Simulation summary

r2SCAN gives Gd3MgAlS7 [P63] a shear modulus G of 38.2 GPa, an E of 95.2 GPa, a ν of 0.24, a mass density of 4.86 g cm⁻³, a bulk modulus of 62.1 GPa and a universal anisotropic index of 0.11.

In the lab, ScVO2(SeO3)2 (P21/c) shows a density of 3.647 g/cm³ (β, calculated from X-ray cell). r2SCAN predicts that ScVO2(SeO3)2 [P21/c] has a shear modulus G of 27.5 GPa, an E of 67.7 GPa, a ν of 0.23, a mass density of 3.60 g cm⁻³, a bulk modulus of 38.2 GPa and a universal anisotropic index of 0.99.

r2SCAN predicts that YbMn4Al8 [I4/mmm] has a shear modulus G of 80.6 GPa, an E of 186 GPa, a ν of 0.15, a mass density of 5.02 g cm⁻³, a bulk modulus of 88.8 GPa and a universal anisotropic index of 0.09.

r2SCAN gives LaFeSi [P4/nmm] a shear modulus G of 30.8 GPa, an E of 79.4 GPa, a ν of 0.29, a mass density of 5.97 g cm⁻³, a bulk modulus of 61.6 GPa and a universal anisotropic index of 1.3.

r2SCAN predicts that Zr3CoNiIrAl3 [P-6] has a shear modulus G of 65.4 GPa, an E of 172 GPa, a ν of 0.31, a mass density of 7.52 g cm⁻³, a bulk modulus of 153 GPa and a universal anisotropic index of 2.4.

r2SCAN gives Y2PdGa6 [Fm-3m] a shear modulus G of 41.0 GPa, an E of 107 GPa, a ν of 0.31, a mass density of 6.96 g cm⁻³, a bulk modulus of 91.9 GPa and a universal anisotropic index of 0.81.

r2SCAN gives Sr2Zn3(PO4)2(TeO3)2 [P21/c] a shear modulus G of 35.0 GPa, an E of 90.1 GPa, a ν of 0.29, a mass density of 4.83 g cm⁻³, a bulk modulus of 67.8 GPa and a universal anisotropic index of 0.39.

r2SCAN+U predicts that Mn3SnO8 [P63mc] has a shear modulus G of 76.0 GPa, an E of 194 GPa, a ν of 0.28, a mass density of 5.19 g cm⁻³, a bulk modulus of 142 GPa and a universal anisotropic index of 0.29.